## orthorhombic strontium zirconate (010) on top of indium phosphide (100), coincidence cell 2
r2SCAN+rVV10 with HSE06 band edges results
valence offset (film less substrate): -2.05 eV
conduction offset (film less substrate): 1.87 eV

## I-42d AgInS2(101) on I41/amd HfSiO4(100)
r2SCAN+rVV10 with HSE06 band edges results
valence offset (film less substrate): 3.05 eV
conduction offset (film less substrate): -2.79 eV

## F-43m BeS(100) on Fm-3m CaO(100)
r2SCAN+rVV10 with HSE06 band edges results
valence offset (film less substrate): 1.62 eV
conduction offset (film less substrate): 0.386 eV

## lanthanum oxybromide (001) on top of calcium sulfide (100)
r2SCAN+rVV10 with HSE06 band edges results
valence offset (film less substrate): -2.02 eV
conduction offset (film less substrate): -0.391 eV